DFT results

crystal  system  functional  shortest nickel-molybdenum distance [Å]  net Bader charge of the Ni solute atom [e]  extra boundary-normal displacement of the grains compared with the clean boundary (positive = expansion) [Å]
Ni in bcc Mo (at the Σ13 (510)[001] STGB)  interstitially segregated, 3.95 solute atoms per square nanometre  r²SCAN  2.48  -0.78  0.29